Computed values

* scission of SiH₃Cl* into SiH₃* and Cl* on the (011) face of IrSi terminated by Si (axes b < a < c): harmonic transition-state theory on RPBE//rev-vdW-DF2 (remark: no saddle, as the path falls straight to the products; further bonds break past the saddle; the reactant is unbound in this method, so this means little) lg(k_fwd/s⁻¹) at 200 °C 11.2, lg(k_fwd/s⁻¹) at 300 °C 11.3, lg(k_fwd/s⁻¹) at 400 °C 11.3
* reaction RuO(MeCp)* → RuO* + (MeCp)* on Ru(0001): harmonic transition-state theory on RPBE//rev-vdW-DF2 (remark: DFT didn't follow the whole path) lg(k_fwd/s⁻¹) at 200 °C -7.4, lg(k_fwd/s⁻¹) at 300 °C -3.9, lg(k_fwd/s⁻¹) at 400 °C -1.5, log10 of the backward rate constant in site⁻¹ s⁻¹ at 300 °C and unit coverages -2.6